Within PBE, the hafnium zirconium oxide Hf₃ZrO₈ in #2 is found to have a volumetric mass density of 9.238 g/cm3, a mean nearest-neighbour (NN) spacing of 2.063 angstrom, a unit-cell edge length a of 6.356 angstrom, a b-axis lattice constant of 6.358 angstrom and a length of lattice vector c of 7.195 angstrom.
Within PBEsol, AgCsFCl in #123 is found to have a volumetric mass density of 4.245 g/cm3, a mean nearest-neighbour (NN) spacing of 2.564 angstrom, a unit-cell edge length a of 4.745 angstrom, a length of lattice vector c of 5.128 angstrom and an Ag-site bond length averaged over the 6 nearest neighbours of 3.092 angstrom.
TiBaCO in #156 was studied in PBEsol, where its volumetric mass density equals 4.838 g/cm3, its mean nearest-neighbour (NN) spacing equals 2.072 angstrom, its unit-cell edge length a equals 3.655 angstrom, its length of lattice vector c equals 6.325 angstrom and its Ti-site bond length averaged over the 4 nearest neighbours equals 2.078 angstrom.
Within PBEsol, the lead silicide PbSi₇ in #8 is found to have a volumetric mass density of 3.812 g/cm3, a mean nearest-neighbour (NN) spacing of 2.385 angstrom, a unit-cell edge length a of 14.71 angstrom, a b-axis lattice constant of 3.932 angstrom, a length of lattice vector c of 6.849 angstrom and an interaxial angle β in the conventional cell of 117.4 degrees.
ScAlO3 in R3c was studied in PBEsol, where its volumetric mass density equals 4.091 g/cm3, its mean nearest-neighbour (NN) spacing equals 1.912 angstrom, its unit-cell edge length a equals 5.064 angstrom, its length of lattice vector c equals 13.15 angstrom and its Sc-site bond length averaged over the 6 nearest neighbours equals 2.121 angstrom. Measurements on ScAlO3 (perovskite, Pnma) find a density of 4.28 g/cm³.
the lutetium copper bismuth iodide LuCuBiI in #156 was studied in PBEsol, where its volumetric mass density equals 8.183 g/cm3, its mean nearest-neighbour (NN) spacing equals 2.682 angstrom, its unit-cell edge length a equals 4.391 angstrom, its length of lattice vector c equals 6.982 angstrom and its average distance from the Bi site to its first coordination shell equals 2.557 angstrom.
Within PBE, HgSbSe₂ in #156 is found to have a volumetric mass density of 5.668 g/cm3, a mean nearest-neighbour (NN) spacing of 2.739 angstrom, a unit-cell edge length a of 4.845 angstrom, a length of lattice vector c of 6.920 angstrom and a Hg-site bond length averaged over the 4 nearest neighbours of 2.915 angstrom.
the lutetium magnesium tin oxide Lu₂MgSnO₆ in #123 was studied in PBEsol, where its volumetric mass density equals 8.304 g/cm3, its mean nearest-neighbour (NN) spacing equals 2.047 angstrom, its unit-cell edge length a equals 3.859 angstrom, its length of lattice vector c equals 7.911 angstrom and its Lu-site bond length averaged over the 12 nearest neighbours equals 2.766 angstrom.
YScN2 in P4/mmm was studied in LDA, where its volumetric mass density equals 5.395 g/cm3, its mean nearest-neighbour (NN) spacing equals 2.314 angstrom, its unit-cell edge length a equals 3.281 angstrom, its length of lattice vector c equals 4.627 angstrom and its Sc-site bond length averaged over the 6 nearest neighbours equals 2.318 angstrom.
Hg₃BN₃ in #123 was studied in PBEsol, where its volumetric mass density equals 10.99 g/cm3, its mean nearest-neighbour (NN) spacing equals 1.951 angstrom, its unit-cell edge length a equals 3.358 angstrom, its length of lattice vector c equals 8.771 angstrom and its average distance from the Hg site to its first coordination shell equals 2.499 angstrom.
Within PBEsol, rock-salt TaN is found to have a volumetric mass density of 15.48 g/cm3, a mean nearest-neighbour (NN) spacing of 2.187 angstrom, a unit-cell edge length a of 4.374 angstrom and a Ta-site bond length averaged over the 6 nearest neighbours of 2.187 angstrom. When it is measured, the density is 15.6 g/cm³ (δ, fcc) and a = 4.336 Å (δ, NaCl type, 298 K).
Within PBE, Y₄PTe₃ in #221 is found to have a volumetric mass density of 5.767 g/cm3, a mean nearest-neighbour (NN) spacing of 3.025 angstrom, a unit-cell edge length a of 6.051 angstrom and a Te-site bond length averaged over the 6 nearest neighbours of 3.025 angstrom.
Within PBE, HfZr3Se8 in Pmmm is found to have a volumetric mass density of 6.346 g/cm3, a mean nearest-neighbour (NN) spacing of 2.790 angstrom, a unit-cell edge length a of 4.938 angstrom, a b-axis lattice constant of 6.653 angstrom, a length of lattice vector c of 8.633 angstrom and a Se-site bond length averaged over the 4 nearest neighbours of 2.855 angstrom.
Within r²SCAN, ScGaAl2As4 in I4/mmm is found to have a volumetric mass density of 5.054 g/cm3, a mean nearest-neighbour (NN) spacing of 2.625 angstrom, a unit-cell edge length a of 5.380 angstrom, a length of lattice vector c of 10.63 angstrom and a Ga-site bond length averaged over the 6 nearest neighbours of 2.647 angstrom.
Within PBE+D3(BJ), SnSSe in #160 is found to have a volumetric mass density of 5.647 g/cm3, a mean nearest-neighbour (NN) spacing of 2.706 angstrom, a unit-cell edge length a of 3.721 angstrom, a length of lattice vector c of 16.91 angstrom and a Sn-site bond length averaged over the 6 nearest neighbours of 2.722 angstrom.
Within PBE, the lithium fluoride LiF in #225 (-0.5% [001] uniaxial strain) is found to have a volumetric mass density of 2.581 g/cm3, a mean nearest-neighbour (NN) spacing of 2.019 angstrom, a minimum distance from Li to its nearest neighbors of 2.019 angstrom, a longest Li–neighbour distance in the first coordination sphere of 2.033 angstrom and an avg. transverse strain εT of 0.146 %. In the lab, unstrained LiF (Fm-3m) shows a density of 2.639 g/cm³ (single crystal, 298 K).
Within PBE, GeFe2O4 in I-42m (remark: not the ground state) is found to have a volumetric mass density of 4.416 g/cm3, a mean nearest-neighbour (NN) spacing of 1.851 angstrom, a unit-cell edge length a of 5.292 angstrom, a length of lattice vector c of 6.668 angstrom and a Fe-site bond length averaged over the 4 nearest neighbours of 2.023 angstrom. In experiments on GeFe2O4 (spinel, Fd-3m), the density is 5.55 g/cm³.
Ga4P2AsSb in R3m was studied in PBE, where its volumetric mass density equals 4.697 g/cm3, its mean nearest-neighbour (NN) spacing equals 2.438 angstrom, its unit-cell edge length a equals 4.063 angstrom, its length of lattice vector c equals 39.87 angstrom and its Ga-site bond length averaged over the 4 nearest neighbours equals 2.492 angstrom.
AlGaNSb in #156 was studied in PBEsol, where its volumetric mass density equals 5.550 g/cm3, its mean nearest-neighbour (NN) spacing equals 2.260 angstrom, its unit-cell edge length a equals 3.140 angstrom, its length of lattice vector c equals 16.29 angstrom and its Sb-site bond length averaged over the 4 nearest neighbours equals 3.053 angstrom.
Within rev-vdW-DF2, RhSBr in #59 is found to have a volumetric mass density of 5.432 g/cm3, a mean nearest-neighbour (NN) spacing of 2.407 angstrom, a unit-cell edge length a of 3.567 angstrom, a b-axis lattice constant of 4.631 angstrom, a length of lattice vector c of 7.953 angstrom and a Rh-site bond length averaged over the 6 nearest neighbours of 2.417 angstrom.
In2AlN2Sb in Imm2 was studied in r²SCAN, where its volumetric mass density equals 5.931 g/cm3, its mean nearest-neighbour (NN) spacing equals 2.167 angstrom, its unit-cell edge length a equals 3.385 angstrom, its b-axis lattice constant equals 3.973 angstrom, its length of lattice vector c equals 16.92 angstrom and its N-site bond length averaged over the 4 nearest neighbours equals 2.149 angstrom.
Within LDA, wurtzite GaSb in P63mc is found to have a volumetric mass density of 5.725 g/cm3, a mean nearest-neighbour (NN) spacing of 2.619 angstrom, a unit-cell edge length a of 4.268 angstrom, a length of lattice vector c of 7.040 angstrom and a Sb-site bond length averaged over the 4 nearest neighbours of 2.623 angstrom. Experimentally, GaSb (cubic, F-43m) has a density of 5.61 g/cm³.
GaK₂BO₄ in #216 was studied in r²SCAN, where its volumetric mass density equals 3.441 g/cm3, its mean nearest-neighbour (NN) spacing equals 1.927 angstrom, its unit-cell edge length a equals 7.547 angstrom and its Ga-site bond length averaged over the 4 nearest neighbours equals 1.797 angstrom.
Within PBEsol, B2 RbBr is found to have a volumetric mass density of 4.064 g/cm3, a mean nearest-neighbour (NN) spacing of 3.527 angstrom, a unit-cell edge length a of 4.073 angstrom and a Rb-site bond length averaged over the 8 nearest neighbours of 3.527 angstrom. Measurements on RbBr (Fm-3m) find a density of 3.35 g/cm³ (single crystal, 300 K).